| Compound | Space group | Method | Result |
|---|---|---|---|
| HgAg2GeSe3S | Pmn21 | r2SCAN+rVV10 | ρ 6.24 g/cm3; E_compound − E_competing phases 14 meV per atom; E_coh per atom 3.03 eV/atom |
| InZnAsSe | R3m | HSE06's gap, shifted by Allen-Heine-Cardona theory (r2SCAN) and a learned potential's expansion (of a structure that only it relaxed) | band gap at 300 K using r2SCAN phonons 0.89 eV |
| In5Mg3 | I4/mmm | r²SCAN | average surface energy of the equilibrium crystal shape 0.49 J/m2; flatness of the Wulff construction 1; particle elongation (Gibbs–Wulff construction) 1.04; equilibrium morphology sphericity 0.93; nanoparticle formation energy (size 5 nm) -0.003 eV/atom |
| AlGeTe | R-3m | r²SCAN | high-frequency dielectric constant ε∞ (r2SCAN) 8.60 |